At the GGA-PBEsol level, LaLuCu2O2Te2 in P4mm, #99 shows a C13 of 56.70 GPa, a C33 of 96.51 GPa, a C44 of 12.24 GPa, a polycrystalline Poisson's ratio ν (Hill average) of 0.357 and an aggregate compressional wave velocity V_P of 3.753 km/s.